{"compound": "AsFCl2", "space_group": "Cm", "system": "under 4.5 GPa", "method": "r2SCAN+D3(BJ)", "remark": "without LO-TO splitting", "top zone-centre optical mode [cm⁻¹]": 545}
{"compound": "MgHgZnTe3 (magnesium mercury zinc telluride)", "space_group": "Cm", "method": "DFT (r2SCAN)", "heat of formation [eV atom⁻¹]": -0.59}
{"compound": "LuScZnIn intermetallic", "space_group": "I4/mmm", "system": "+3% equibiaxial strain in (110)", "method": "PET-MAD-S 1.6 (machine-learned potential)", "frequency of the lowest Γ-point optical mode (negative values denote imaginary frequencies) [cm⁻¹]": 63.14}
{"compound": "Sc3In3Ga2N8 (scandium indium gallium nitride)", "space_group": "P2/m", "system": "-2.4% equibiaxial strain in (010)", "method": "DFT-PBEsol", "calculated direct gap Eg,dir [eV]": 1.596}